compound & case & method & remark & result \\
\hline
clean RuAl(110) slab & surface Ru atom (bonded to 6 Al and 4 Ru, and to Zn of the adsorbate; level with the adsorbate-free surface's top heavy atom; one of 2 alike) beside reacted ZnEt2 (split into C2H5Zn (on Ru) and C2H5 (on Ru)), areal coverage of 1.00 per square nanometer & r²SCAN on r²SCAN+rVV10 geometries & other products may be lower & ground-state q_Bader(Ru) -1.83 e; Bader charge of Ru with the core hole (hole charge included) -1.66 e; spread of the Ru 3d5/2 initial-state shifts across like atoms (highest minus lowest) 0.12 eV \\
clean Ru(0001) & surface Ru atom (bonded to H and 9 Ru; level with the adsorbate-free surface's top heavy atom; one of 4 alike) beside reacted SiH2I2 (split into Si (on Ru), 2 × H (on Ru) and 2 × I (on Ru)), areal coverage of 0.99 per square nanometer & r²SCAN on r²SCAN+rVV10 geometries & other products may be lower & ground-state q_Bader(Ru) 0.04 e; Bader charge of Ru with the core hole (hole charge included) -0.25 e \\
an extra Ru atom in amorphous HfSiO4 & charge +3, mean over cells' lowest sites & r²SCAN & a learned potential made the glass & Bader charge on the Ru atom 1.55 e; net spin moment 1.7 μ_B \\
extra Ru atom in phosphosilicate glass with one P to eight Si & defect charge -1, energetically preferred site of each cell, arithmetic mean over cells & r²SCAN & the glass is a bond-switching model & Bader charge on the Ru atom 0.45 e; net spin moment 1 μ_B \\